{"formula": "Fe2VF6", "sg": "P4_2/mnm", "xc": "r2SCAN+U", "B_0 [GPa]": 107}
{"formula": "Hf5Ir3B", "sg": "P6_3/mcm", "xc": "DFT (PBEsol)", "B_0 [GPa]": 189}
{"formula": "Dy2ZnTiO6", "sg": "Pm", "xc": "DFT (r2SCAN)", "B_0 [GPa]": 135}
{"formula": "NaCaN4", "sg": "I4_1/amd", "xc": "DFT (r2SCAN)", "B_0 [GPa]": 59}